1. marcasite-type FeP2 (Pnnm): r²SCAN mean atomic volume 12.6 Å^3/atom